DFT results

According to LAK on r²SCAN geometries, anatase TiO₂ (I41/amd) with Cl at 0.781% of the O positions and a dopant density of 4.6 × 10²⁰ /cm³ (supercell with periodic neutral dopants, lattice constants from r2SCAN for the undoped host, m site, no spin-orbit) (remark: not checked against measurements; another form is close in energy, and other methods may prefer it) has a M_rms·V_cell for dopant scattering of electrons (q = 0.66 Å⁻¹, states 0.12 eV from Ec) of 28 eV Å³.
According to r²SCAN on r²SCAN+rVV10 geometries, 2H-WS₂ (space group P63/mmc) doped with 2.3×10²¹ cm⁻³ tellurium occupying 6.25% of the sulfur sites (layered bulk crystal, periodic neutral dopants, pristine r2SCAN+rVV10 cell, no SOC) (remark: not checked against measurements) has a M_rms·V_cell for dopant scattering of electrons (q = 1.14 Å⁻¹, states 0.01 eV from Ec) of 17 eV Å³.
According to LAK on r²SCAN+rVV10 geometries, 2H-MoS₂:O (P63/mmc, [O] = 3.7×10²⁰ cm⁻³, 1% of S sites) (layered bulk crystal, periodic neutral dopants, pristine r2SCAN+rVV10 cell, no SOC) (remark: not checked against measurements) has a M_rms·V_cell for dopant scattering of electrons (q = 0.79 Å⁻¹, states 0.01 eV from Ec) of 5 eV Å³.
According to LAK on r²SCAN geometries, Zn₂SnO₄ (P₄₁₂₂) with Si replacing 6.25% of the Zn atoms, i.e. 1.5×10²¹ Si atoms per cm³ (charge-neutral periodic doping, site bonded to 4 oxygen atoms, cell fixed to the undoped r2SCAN lattice, dopant site symmetry 2, no spin-orbit interaction) (remark: not checked against measurements; another form is close in energy, and other methods may prefer it) has a M_rms·V_cell for dopant scattering of electrons (q = 0.81 Å⁻¹, states 1.69 eV from Ec) of 3 eV Å³.